First-principles data

millerite (NiS), Cu at the Ni position, with 6.67% copper by RPBE -> density of states within about 0.4 eV of the Fermi level 0.526 states/eV per atom
Au, thin film exposing the (111) face, approximately 12 Å thick, with Ni on the outermost Au sites by PBEsol -> work function 4.9 eV
AlIn$_5$P$_6$ (P$\bar{4}$m2, no. 115), neutral vacant P site (site 2 of 3), 24 atoms per supercell by PBEsol (remark: doubtful: the moment doesn't fit the electron count, so bands are partly filled on this k-mesh) -> net spin moment of the cell 0.852 μB, largest spin moment on one atom 0.065 μB
BiMn(10$\bar{1}$0) surface (P6$_3$/mmc, no. 194), slab thickness = 7.3 Å by PBEsol -> mean distance to the nearest neighbour 2.741 Å, distance between the film's outermost nuclei 6.110 Å, shortest distance between two atoms 2.689 Å
Bi2Te3 (R-3m), sheet, 2 layers by HSE06@PBE -> calculated smallest direct gap 0.859 eV; vs measured: bulk Bi2Te3 (R-3m): smallest direct gap = 0.18 eV
HfGe2SiO8 (Cmmm), neutral Ge vacancy, 24-atom cell by PBEsol (remark: doubtful: the moment doesn't fit the electron count, so bands are partly filled on this k-mesh) -> net spin moment of the cell 2.532 μB, largest spin moment on one atom 0.514 μB
Ta3NbCr8 (P3m1) by optB88-vdW (remark: doubtful: it includes the strain energy of another functional's geometry) -> formation energy -0.1 eV/atom
InYN$_2$ (P4/nmm, no. 129), Si at the In position, substitution level 1/8 by PW91 -> calculated gap between filled and empty levels 0.000 eV
NaSbO$_2$(110) surface (C2/c, no. 15), slab thickness = 9.2 Å by HSE06@PBE -> electron affinity 1.9 eV
Al$_2$Cu$_3$, thin film exposing the (001) face, approximately 8 Å thick, {210} in cubic notation, with tin replacing the outermost aluminum by PBEsol -> work function 4.4 eV
ZrSeTe (P3m1, no. 156) by PW91 -> density of states within about 0.2 eV of the Fermi level 0.260 states/eV per atom, mean Fermi velocity 4.340 10⁵ m/s
WHfO4 (Pmn21), (100) surface, 9.1 Å film by r2SCAN -> electron affinity 2.7 eV
Tl4GeSnF12 (P-3m1) by r2SCAN -> calculated widest gap near the Fermi level 4.903 eV, calculated gap between filled and empty levels 4.903 eV
Ti$_3$HfSi$_4$ (Pm, no. 6) by PBEsol -> density of states within about 0.4 eV of the Fermi level 0.381 states/eV per atom
LaCu2Si2 (I4/mmm), (100) surface, 6.2 Å film by PBE -> work function 3.9 eV
WMoS3Se (Cm), sheet, 1 layer by GLLB-SC -> calculated band gap 2.4 eV
SiGe$_2$N$_4$ (I$\bar{4}$2d, no. 122), neutral N interstitial, 28 atoms per supercell by r2SCAN -> net spin moment of the cell 1 μB, largest spin moment on one atom 0.354 μB
L12 PtFe$_3$(111) surface (Pm$\bar{3}$m, no. 221), slab thickness = 6.4 Å by PBE -> work function 4.6 eV
Ni2GaAs (Pmc21), (010) surface, 17.0 Å film by PBEsol -> calculated band gap 0.0 eV
TaW3Se8 (Pmm2), Bi substituting for Se (site 2 of 4), 12.5% Bi by LDA -> density of states within about 0.4 eV of the Fermi level 0.260 states/eV per atom
MoWO$_4$(010) surface (Cmmm, no. 65), slab thickness = 10.5 Å by PBE -> density of states within about 0.2 eV of the Fermi level 0.419 states/eV per atom
GaIn$_2$B$_3$N$_6$ (P$\bar{6}$, no. 174) by r2SCAN+rVV10 (remark: doubtful: it includes the strain energy of another functional's geometry) -> formation energy -0.4 eV/atom
CdZnTe2 (P3m1), In substituting for Cd (site 1 of 3), 1 in 9 by LDA -> calculated widest gap near the Fermi level 0.400 eV, calculated gap between filled and empty levels 0.000 eV
Al$_2$SeS, 2D sheet by r2SCAN -> electron affinity 3.9 eV